1. clean Cu2O(111) surface, surface Cu atom (bonded to O, and to Cl of the adsorbate; 0.6 Å below the adsorbate-free surface's top heavy atom) beside reacted SiH2Cl2 (split into ClH2Si (on Cu and O) and Cl (on Cu)), at a coverage of 0.81/nm²: r2SCAN+rVV10 (remark: another termination may be more stable; the surface is metastable, as it has a lower form; includes a rearrangement of the slab; other products may be lower) bond length Cu-O 1.89 Å, bond length Cu-Cl (to the adsorbate) 2.23 Å